We ran HSE06 + spin-orbit coupling on CB electrons in Ba1 P10 Si7 (P1) and found that its maximum power factor divided by relaxation time at 300 K is 8.7 ×10¹⁰ W/(m K² s), its maximum power factor divided by relaxation time at 600 K is 27 ×10¹⁰ W/(m K² s) and its maximum power factor divided by relaxation time at 900 K is 46 ×10¹⁰ W/(m K² s).

We ran HSE06 + spin-orbit coupling on electrons in GaC4N2H4Cl3 (C2/c) and found that its thermoelectric power (TEP) at 600 K with doping of 1e+18 per cubic centimetre is -734 μV K⁻¹, its thermoelectric power (TEP) at 600 K with doping of 1e+19 per cubic centimetre is -535 μV K⁻¹, its thermoelectric power (TEP) at 600 K with doping of 1e+20 per cubic centimetre is -337 μV K⁻¹ and its thermoelectric power (TEP) at 600 K with doping of 1e+21 per cubic centimetre is -137 μV K⁻¹.

When the XPS Sc 2p signal of As1 Sc5 Se4 (Immm) (reference: scandium, in space group 194) is calculated with r2SCAN, the Fermi-referenced EB is 399.26 eV, the core-level binding energy shift is 0.96 eV, the initial-state contribution to the binding energy shift is 1.33 eV and the final-state screening contribution to the chemical shift is -0.37 eV.

When I1 Sb1 Se1 (Pnma) (at 300 K) is calculated with r2SCAN+rVV10, the phononic part of the thermal conductivity is 1.3 W/(m K), the lattice thermal conductivity κl in the absence of isotopic disorder is 1.3 W/(m K), the κ_lat (grain size 100 nm) is 1.1 W/(m K), the lattice contribution to the thermal diffusivity is 1.0 mm²/s, the volumetric heat capacity at constant volume is 1.26 MJ/(m³ K) and the mode-heat-capacity-weighted average anharmonic linewidth as a percentage of frequency is 2.9.